InB2As3 (space group P63/m) / PET-OMAD-S (machine-learned potential) (remark: doubtful: it includes the strain energy of another functional's geometry) / formation energy: 0.50 eV/atom
Rh4MnHf5 (space group #123) / r2SCAN+rVV10 / formation energy: -0.75 eV/atom
Ga4Ir3Fe (space group #229) / PBEsol / formation energy: -0.35 eV/atom
VTaSe4 (space group #10) / r2SCAN+D3(BJ) / formation energy: -0.91 eV/atom
Ti5In11 (space group P4mm) / mBEEF (remark: doubtful: it includes the strain energy of another functional's geometry) / formation energy: -0.18 eV/atom
MoIr (space group Pmma) / MACE-MPA-0 (machine-learned potential) / formation energy: -0.29 eV/atom
ordered TiSe1.5Te0.25S0.25 (space group #1) / rev-vdW-DF2 (remark: doubtful: it includes the strain energy of another functional's geometry) / formation energy: -1.15 eV/atom
Ru3YB2 (space group #191) / MS-B86bl / formation energy: -0.46 eV/atom
CsRhS2 (space group R3m) / r2SCAN+rVV10 / formation energy: -0.96 eV/atom
ordered Cd0.25Zn0.75Se0.25Te0.75 (space group #38) / r²SCAN / formation energy: -0.57 eV/atom
Co2AgTi (space group #123) / LAK (remark: doubtful: it includes the strain energy of another functional's geometry) / formation energy: 0.26 eV/atom
AuCdF5 (space group #2) / r²SCAN / formation energy: -1.73 eV/atom
MgPt2 (space group Fd-3m) / r²SCAN / formation energy: -0.58 eV/atom
PtNb2Ta3 (space group #65) / r²SCAN / formation energy: -0.28 eV/atom
Ni2CoV2Si4 (space group #156) / HSE06 (remark: doubtful) / formation energy: -0.17 eV/atom
InAg2Ca3 (space group #123) / LDA / formation energy: -0.41 eV/atom